DFT results

Task: estimate the DD-r2SCANH result for β-NaVO3 (Pnma).
Answer: DD-r2SCANH minimum direct gap minus fundamental gap 0.06 eV

Task: estimate the r²SCAN result for MnPdH2 (#123).
Answer: magnetic moment 0.0 μB/atom

Task: estimate the r2SCAN+rVV10 result for Rb2Te2 (#189).
Answer: mass density 3.79 g/cm3 and E_coh per atom 2.67 eV/atom

Task: estimate the r2SCAN+U result for NiF3 (#15).
Answer: transport spin polarization for the optimal current direction 0.0 %, maximum altermagnetic spin splitting 0.00 eV, mean altermagnetic band splitting 0.000 eV and altermagnetic (AM) stabilisation energy ΔE = min(E_non-AM) − min(EAM) -56.6 meV per magnetic atom